{"formula": "ZrHfSr₂Se₂S₄", "sg": "P2₁/c", "xc": "r2SCANh, of the electrons alone, at long wavelengths", "birefringence": 0.175, "refractive index": 2.754}
{"formula": "Hf₂BiLaO₇", "sg": "P3₁21", "xc": "r²SCAN", "volume [Å³/atom]": 14.4}
{"formula": "CuTi₃Zr₂ScTe₂", "sg": "Amm2", "xc": "r2SCAN+rVV10", "magnetic moment [μB/atom]": 0.00}
{"formula": "NiBa₃O₄", "sg": "P4₂/mmc", "xc": "r2SCAN+U", "magnetic moment [μB/atom]": 0.00}
{"formula": "Nb₃O₅F₄", "sg": "P1", "xc": "r2SCAN+rVV10", "spin polarisation of the current, negative for the minority spin [%]": 17, "root-mean-square Fermi velocity [10⁵ m/s]": 3.76, "lowest plasma frequency of any direction [eV]": 2.18, "resistivity times mean free path [10⁻¹⁶ Ω m²]": 26.8, "resistivity times mean free path, along the best axis [10⁻¹⁶ Ω m²]": 21.8, "resistivity times mean free path, along the worst axis [10⁻¹⁶ Ω m²]": 35.7}
{"formula": "RuLa₄N₅", "sg": "Immm", "xc": "r2SCAN+rVV10", "magnetic moment [μB/atom]": 0.08}
{"formula": "Ti₄Sr₄O₁₁", "sg": "Amm2", "xc": "r²SCAN", "remark": "the magnetic order is undecided", "largest atomic moment [μB]": 0.24, "magnetisation [T]": 0.09, "size of the spin polarisation at Fermi level [%]": 62, "lead of parallel spins over the best other order [meV per magnetic atom]": 0.0}
{"formula": "ordered Cd₀.₅Zn₀.₅Sb₂", "sg": "P2₁2₁2₁", "xc": "r2SCAN+rVV10", "lattice thermal conductivity in its best direction at 300 K by the Boltzmann equation in r2SCAN [W/(m K)]": 3.52}